| crystal | space group | theory | result | measured |
|---|---|---|---|---|
| corundum-type Ti2O3 | R-3c | r²SCAN+rVV10, fully quasi-harmonic | fully quasi-harmonic mean linear thermal expansivity at T = 300 K computed with r2SCAN 5.9 10⁻⁶/K | linear thermal expansion coefficient = -5.8 10⁻⁶/K (along a, 283 to 333 K) |
| LiBeBO3 | Cc | r2SCAN | theoretical bandgap energy 7.38 eV | - |
| 1T-ZrTe2 | P-3m1 | r²SCAN with spin-orbit coupling | E_inv (r2SCAN, negative for inverted bands) 0.12 eV | - |
| Bi2S3 (bismuth sulphide) | Pnma | r2SCAN | high-frequency dielectric constant 11.35 | Bi2S3 (orthorhombic, Pnma): electronic permittivity = 10.9 |